DFT results

rhombohedral RbK2LaI6 [R3, no. 146], neutral potassium vacancy (site 2 of 2), 30-atom host supercell, chemical potentials taken from the elemental phases / PBEsol / formation energy E_f: 4.25 eV
tetragonal Hf2Pt9Pd [P4/mmm, no. 123], neutral palladium antisite on the hafnium site, 24-atom host supercell, chemical potentials taken from the elemental phases / PBEsol (remark: doubtful) / formation energy E_f: 4.40 eV
triclinic In3Al3P4Sb2 [P1, no. 1], neutral phosphorus vacancy (site 2 of 4), 24-atom host supercell, chemical potentials taken from the elemental phases / PBEsol / formation energy E_f: 2.86 eV
monoclinic Pb4SSeTe2 [Pm, no. 6], neutral lead vacancy (next to 1 S), 32-atom host supercell, chemical potentials taken from the elemental phases / HSE06 (remark: doubtful: it includes the strain energy of another functional's geometry) / formation energy E_f: 1.87 eV
rhombohedral In4Ga3P2As5 [R3m, no. 160], neutral arsenic vacancy (site 1 of 5), 42-atom host supercell, chemical potentials taken from the elemental phases / r2SCAN+D3(BJ) (remark: doubtful: it includes the strain energy of another functional's geometry) / formation energy E_f: 2.71 eV
orthorhombic V12Ga3Sn [Pmmm, no. 47], neutral gallium vacancy (site 1 of 2), 32-atom host supercell, chemical potentials taken from the elemental phases / r2SCAN / formation energy E_f: 3.92 eV
cubic Mo3Ni [Pm-3n, no. 223], neutral nickel vacancy, 32-atom simulation cell, Mo-rich chemical potentials / r2SCAN / formation energy E_f: 3.01 eV
Zr2RhPt3Si4 [P-4m2], neutral Si vacancy (site 3 of 3), 40-atom cell, from the pure elements / PET-OMat-S (machine-learned potential) / formation energy E_f: 2.92 eV
Sr3Au9Ag2 [C2/m], neutral B interstitial, 28-atom cell, from the pure elements / PBEsol / formation energy E_f: 1.52 eV
monoclinic Au4In4Bi3Sb [Cm, no. 8], neutral indium self-interstitial, 36-atom host supercell, chemical potentials taken from the elemental phases / r2SCAN (remark: doubtful: it includes the strain energy of another functional's geometry) / formation energy E_f: 1.66 eV
monoclinic SrCu12 [C2/m, no. 12], neutral copper vacancy (12-fold site), 26-atom simulation cell, Cu-rich chemical potentials / r2SCAN / formation energy E_f: 0.89 eV
orthorhombic SrCaZnPAs [Cmc2_1, no. 36], neutral zinc antisite on the phosphorus site, 30-atom host supercell, chemical potentials taken from the elemental phases / AM05 (remark: doubtful: it includes the strain energy of another functional's geometry) / formation energy E_f: 3.71 eV